{"compound": "electron-impact ion-pair formation from gas-phase MoOCl₃ giving MoOCl₂⁺ and Cl⁻", "method": "B2GP-PLYP-D3(BJ)//ωB97X-D3(BJ)", "remark": "not checked against measurements", "0 K thermochemical threshold energy [eV]": 8.95}
{"compound": "HfO₂:Ba (Pca2₁, 3.12% cation-site substitution, 1.56% of O sites vacant for charge balance)", "system": "(001) film at +1% biaxial strain, one quasi-random Hf31BaO63 cell, single domain, axis 1 the long one and 3 along the polarization as counted from fluorite", "method": "DFT (PBEsol)", "remark": "not checked against measurements", "e33 [C/m²]": -1.64, "e31 [C/m²]": -2.14, "e32 [C/m²]": -1.70, "e15 [C/m²]": -0.41, "e24 [C/m²]": 0.49}
{"compound": "a single Co adatom on Ru(0001) with a quarter monolayer of S", "method": "r²SCAN+rVV10", "remark": "not checked against measurements; the added element's arrangement is assumed", "lowest-barrier direction's hop activation energy [eV]": 0.368}
{"compound": "fcc-Ir Σ13 symmetric tilt GB with boundary plane (320) and misorientation axis [001]", "method": "PBEsol + Landauer transport", "remark": "the same calculation in r2SCAN missed its lab check", "resistance–area product (RA) [fΩ m²]": 0.339, "electron reflection coefficient R (mean) [%]": 41.1, "specific Landauer conductance (per unit area) [×10¹⁵ S/m²]": 1.212}
{"compound": "2D Ga₂Se₃ monolayer of the α-In₂Se₃ structure type", "system": "at +1% biaxial strain, uniform polarization reversal at fixed lattice", "method": "HSE06 on r²SCAN+rVV10 geometries", "remark": "not checked against measurements; not at this method's own saddle", "switching barrier [meV per 5-atom cell]": 17.39}
{"compound": "cerium-doped ZrO₂ in the polar Pca2_1 phase, Ce on 6.25% of cation sites", "system": "(001) film at 0% biaxial strain, one quasi-random Zr30Ce2O64 cell, uniform polarization reversal with the polar and spacer layers swapping roles", "method": "r²SCAN+rVV10", "average displacement of the anions with respect to the cations [Å]": 0.556, "path-averaged effective charge of an anion [e]": -1.96}
{"compound": "N_W defect 1.2 Å beneath the Si-terminated surface of tetragonal WSi₂(112)", "system": "N relaxes off the site", "method": "rev-vdW-DF2", "remark": "this method missed its lab check on pure metals", "ΔE for host + NH₃(g) → host with N in place of one W + 3/2 H₂(g) + W(s) [eV]": 2.26, "E_seg (vs. equivalent site 5.1 Å deep, negative when this site is preferred) [eV]": -2.05}
{"compound": "bare TiN(100)", "system": "tetrakis(dimethylamido)hafnium adsorbed on a full inhibitor layer of acetic acid (bound by AcOH → C2H3O2* + ½ H2; 5.6 per nm²), less one molecule per cell,, 1.78 nm² cell, gas at 10 Pa", "method": "transition-state theory on optB88-vdW//r²SCAN+rVV10", "remark": "not checked against measurements; its electronic state is in doubt; with estimated vibrations", "log10(equilibrium coverage) of the molecularly adsorbed species at 250 °C, as a fraction of sites and with reactions neglected": -2.6}
{"compound": "gas-phase ion-pair formation e⁻ + MoO2(OMe)2 → MoO2(OMe)⁻ + OCH3⁺ (rearranged) + e⁻", "method": "r²SCAN-D4//ωB97X-D3(BJ)", "remark": "not checked against measurements", "0 K thermochemical threshold energy [eV]": 9.99}
{"compound": "clean monoclinic WO₃(001)", "system": "ordered monolayer of the amine C6H7N (R-NH2 → RNH2*, R = phenyl)", "method": "rev-vdW-DF2", "remark": "this kind of calculation missed its lab check", "grafting density that minimizes the energy per molecule (candidates 1.84 and 3.69) [molecules/nm²]": 1.84}
{"compound": "an O vacancy near the interface of Hf0.5Zr0.5O2/SiO2 on Si(001)", "system": "2.2 Å into the amorphous SiO2 from interface 1, the upper (001) face of Si against SiO2, at a site bonded to 2 Si", "method": "TASK", "remark": "one site in one model; not converged with the cell's size; the same calculation in HSE06 missed its lab check", "U_eff (q = +1) [eV]": 1.12}
{"compound": "one oxygen atom introduced into the amorphous Ti₃₅Si₂₂N₄₃ structure", "system": "mean over cells", "method": "r²SCAN on a learned potential's geometries", "remark": "a learned potential made the glass; too high, as those sites weren't relaxed in DFT", "median energy of its other sites above the most stable [eV]": 1.97}
{"compound": "Pb₃Zr₅Si", "space_group": "P6₃/mcm", "system": "r2SCAN structure", "method": "HSE06 + Boltzmann transport with a constant mean free path", "remark": "not checked against measurements", "orbital magnetoresistance with the field perpendicular to the current (three-axis average, field × mean free path = 100 T nm) [%]": 4.0, "orbital magnetoresistance with the field perpendicular to the current (three-axis average, field × mean free path = 1000 T nm) [%]": 76, "longitudinal orbital magnetoresistance Δρ/ρ at Bℓ = 100 T nm, averaged over three axes [%]": 2.0, "longitudinal orbital magnetoresistance Δρ/ρ at Bℓ = 1000 T nm, averaged over three axes [%]": 25}
{"compound": "SnO₂ (tetragonal, P42/mnm) with 4.17% Ti occupancy of the Sn site (1.1×10²¹ cm⁻³)", "system": "periodic array of neutral dopants, at the undoped r2SCAN lattice, no spin-orbit coupling", "method": "LAK on r²SCAN geometries", "remark": "not checked against measurements", "mean energy of the lowest Ti d level in the conduction band (above the valence band edge) [eV]": 3.11, "bottom of the lowest Ti d level in the conduction band (above the valence band edge) [eV]": 3.09, "top of the lowest Ti d level in the conduction band (above the valence band edge) [eV]": 3.17, "filling of the lowest Ti d level in the conduction band [%]": 0.0, "share on Ti of the lowest Ti d level in the conduction band [%]": 82}
{"compound": "HfF₄(100) with one added HfF₄ unit", "system": "reaction Hf* + 4 F* + 4 Al(CH3)3(g) → Hf(CH3)4(g) + 4 AlF(CH3)2(g) at the added Hf atom (originally bonded to 6 F), 1.52 nm² cell", "method": "RPBE//r²SCAN+rVV10", "remark": "r2SCAN+rVV10 missed its lab check on which materials etch", "overall reaction energy, normalised to the number of atoms removed [eV]": 1.20}
{"compound": "an O vacancy in amorphous In-Ga-Zn oxide (In:Ga:Zn = 1:2:1)", "system": "171-atom sample no. 8, Fermi level at the conduction band minimum, against ½O2", "method": "DD-PBE0", "remark": "a learned potential made the glass; not checked against measurements", "defect formation energy at the lowest-energy site, q = 0 [eV]": 2.58}
{"compound": "Al₇ScN₈", "space_group": "Cm", "system": "B substitutional on N (BN), an ordered alloy, on the 2a site with 4 Al neighbours at a mean 1.94 Å, with the pure elements as reservoirs", "method": "rev-vdW-DF2 with HSE06 band edges", "remark": "not checked against measurements", "defect formation energy E^f for a mid-gap Fermi level [eV]": 6.54, "equilibrium charge state for a mid-gap Fermi level [e]": -1}
{"compound": "TiSi (titanium monosilicide)", "space_group": "Pnma", "system": "N interstitial migration, in the fastest direction, along [010], under 1 bar of N2, as if the solution stayed dilute and no compound formed", "method": "r²SCAN+rVV10 + harmonic transition-state theory on rescaled r²SCAN geometries and vibrations", "remark": "not checked against measurements", "log₁₀ of the permeability Φ (atoms m⁻¹ s⁻¹) at 100 °C": -1.4, "log₁₀ of the permeability Φ (atoms m⁻¹ s⁻¹) at 400 °C": 7.2, "log₁₀ of the permeability Φ (atoms m⁻¹ s⁻¹) at 800 °C": 11.3}
{"compound": "a-InZnO (In:Zn = 1:2)", "system": "H atom (of a hydroxyl; nearest O at 0.985 and 1.76 Å; its O has Zn at 2.03 Å (which has 4 O), In at 2.20 Å (6 O)) at interstitial H (charge -1; as a hydroxyl; nearest metals Zn at 2.4 Å, In at 2.4 Å, In at 2.8 Å, Zn at 3.0 Å and In at 3.0 Å)", "method": "LAK on r²SCAN geometries", "remark": "such values missed their lab check, which had only other elements; a learned potential made the glass; it may ionize in a larger cell; metals trap two of the electrons, and in HSE06 such forms are almost never as stable as charge +1", "²H NMR quadrupolar coupling parameter C_Q [MHz]": 0.228, "EFG asymmetry parameter η": 0.12}
{"compound": "CHBr⁺ formation from gas-phase CHBr₂ (e⁻ + CHBr₂ → CHBr⁺ + Br + 2e⁻)", "method": "PBE0-D3(BJ)//ωB97X-D3(BJ)", "remark": "not checked against measurements", "0 K thermochemical threshold energy [eV]": 12.11}
{"compound": "monoclinic ZrO2", "space_group": "P21/c", "system": "Si on Zr's site next to interstitial H, charge -1, atom: Si with 1 H at 1.40 Å and 3 O at 1.63 to 1.66 Å, part of the defect", "method": "r²SCAN ΔSCF", "remark": "such values missed their lab check; the frozen core may make Si's shifts 10 to 20% too large", "Si 2p BE shift referenced to the silicon-on-zirconium defect with charge 0 [eV]": -1.57, "Si 2p BE shift due to initial-state effects, relative to the Si-on-Zr defect at q = 0 [eV]": -1.65, "core-hole screening contribution to the Si 2p binding-energy shift with respect to substitutional Si_Zr with charge 0 [eV]": 0.08}
{"compound": "gas-phase dissociative electron attachment e⁻ + AlMe2I → AlMe2⁻ + I", "method": "PBE0-D3(BJ)//ωB97X-D3(BJ)", "remark": "not checked against measurements", "0 K thermochemical threshold energy [eV]": 2.94}
{"compound": "monoclinic (P21/c) ZrO2 with Ga on 12.5% of the cation sites and F on 6.25% of the anion sites", "system": "stress-free, one quasi-random Zr28Ga4O60F4 cell", "method": "HSE06 on r²SCAN+rVV10 geometries", "remark": "not checked against measurements", "relative energy with respect to the ferroelectric Pca2_1 phase [meV per formula unit]": -51.1}
{"compound": "single Ir adatom on a free-standing pristine 1T-PtSe₂ monolayer", "method": "HSE06+rVV10 on r²SCAN+rVV10 geometries", "remark": "the same calculation in r2SCAN+rVV10 missed its lab check; may not be converged; a lower state that displaces an atom of the sheet isn't counted", "E_bind at the most favourable binding site, free-atom reference, positive when bound [eV]": 3.97}